DFT results

Q: What does r²SCAN ΔSCF on r²SCAN+rVV10 geometries give for a surface Ge atom (bonded to O and 2 Ge, and to O of the adsorbate; 1.6 Å below the adsorbate-free surface's top heavy atom) beside reacted RuO4 (turned into HO4Ru (with H from the slab, on Ge)) on Ge(100)-(2×1) with every dimer capped by one OH and one H, the OH groups aligned on one side of the row (coverage 0.78 per nm²) (remark: its lab check passed, but had no case like this; a 3p hole stands in for the 3d one; other products may be lower)?
A: The core-level Ge 3d5/2 binding energy (from the vacuum level of the adsorbate-free surface, calibrated to one measured line) is 34.87 eV, the core-level Ge 3d5/2 binding-energy shift (relative to the substrate's own line) is 1.02 eV, the initial-state part of the Ge 3d5/2 shift (relative to the substrate's own line) is 0.51 eV and the final-state (screening) part of the Ge 3d5/2 shift (relative to the substrate's own line) is 0.51 eV.